First-principles data

Al2 Nb1 O8 Ta1 (Cm, monoclinic), -3% biaxial strain in the (100) plane, other dimensions held / DFT-r2SCAN / mean distance to the nearest neighbour: 1.824 Å / shortest distance from Nb to its first shell of neighbours: 1.774 Å / longest distance from Nb to its first shell of neighbours: 2.230 Å
Fe4 Ti1 Zn1 (F-43m, cubic), +1.6% biaxial strain in the (110) plane, other dimensions held / DFT-PBEsol (remark: doubtful) / mean distance to the nearest neighbour: 2.465 Å / shortest distance from Fe to its first shell of neighbours: 2.314 Å / longest distance from Fe to its first shell of neighbours: 2.384 Å
C3 Ru2 Ta2 (C2/m, monoclinic), on the lattice of Cr2Ta2C3 / DFT-r2SCAN / mean distance to the nearest neighbour: 2.031 Å / mean distance from the Ru site to its 4 nearest neighbours: 2.006 Å
Cu4Ag2Al9 (C2/m), +1.5% uniaxial strain along [010], other dimensions held / DFT-r2SCAN / mean distance to the nearest neighbour: 2.631 Å / shortest distance from Cu to its first shell of neighbours: 2.584 Å / longest distance from Cu to its first shell of neighbours: 2.959 Å
V3WTi2C6 (P-3m1), on the lattice of Ta3WTi2C6 / DFT-r2SCAN / mean distance to the nearest neighbour: 2.187 Å / mean distance from the V site to its 6 nearest neighbours: 2.180 Å
Cd1 Se2 Sn1 (P4/mmm, tetragonal), on the lattice of SnGeSe2 / DFT-r2SCAN / mean distance to the nearest neighbour: 2.915 Å / mean distance from the Cd site to its 6 nearest neighbours: 2.916 Å
Cd4Ag4Bi3Sb (I4mm), on the lattice of Mg4Ag4Bi3Sb / DFT-PBEsol / mean distance to the nearest neighbour: 2.902 Å / mean distance from the Cd site to its 9 nearest neighbours: 3.023 Å
GeSe2 (P41212), +3% shear strain between [100] and [001] / DFT-r2SCAN / mean distance to the nearest neighbour: 2.353 Å / shortest distance from Se to its first shell of neighbours: 2.347 Å / longest distance from Se to its first shell of neighbours: 2.406 Å
pyrite-type nickel fluoride, spins tetrahedral / DFT-PBEsol / mean distance to the nearest neighbour: 2.011 Å
Zn2Ge2PAs3 (P1), +2% uniaxial strain along [100], other dimensions held / DFT-r2SCAN / mean distance to the nearest neighbour: 2.392 Å / shortest distance from As to its first shell of neighbours: 2.383 Å / longest distance from As to its first shell of neighbours: 2.548 Å
As1 Pd1 Rh1 (P-62m, hexagonal), +2% uniaxial strain along [0001], other dimensions held / DFT-r2SCAN / mean distance to the nearest neighbour: 2.471 Å / shortest distance from As to its first shell of neighbours: 2.405 Å / longest distance from As to its first shell of neighbours: 2.741 Å
Rh3Ni3Ru2Al8 (P4/mmm), +1% biaxial strain in the (001) plane, other dimensions held / DFT-r2SCAN / mean distance to the nearest neighbour: 2.558 Å / shortest distance from Ni to its first shell of neighbours: 2.551 Å / longest distance from Ni to its first shell of neighbours: 2.559 Å